Simulation summary

[r2SCAN meta-GGA] Mo3Si (Pm-3n), Ar trapped at a vacancy of Si (remark: not checked against measurements; the small cell strains the interstitial, raising its energy): common logarithm of the vacancy content per matrix atom that puts half of the Ar in Ar–vacancy complexes at 100 °C = -92.6, common logarithm of the vacancy content per matrix atom that puts half of the Ar in Ar–vacancy complexes at 400 °C = -51.9, common logarithm of the vacancy content per matrix atom that puts half of the Ar in Ar–vacancy complexes at 800 °C = -33.1